Simulation summary

| crystal | symmetry | case | theory | remark | Ga–S nearest-neighbour bond length for charge +1 [Å] | gallium displacement from the lattice site in the +1 charge state [Å] | Ga–S nearest-neighbour bond length for charge 0 [Å] | gallium displacement from the lattice site in the 0 charge state [Å] |
|---|---|---|---|---|---|---|---|---|
| ordered ZnSe0.25S0.75 | P-43m | Ga_Zn, an ordered alloy | r2SCAN meta-GGA | this charge state isn't settled | 2.30 | 0.03 | 2.48 | 0.19 |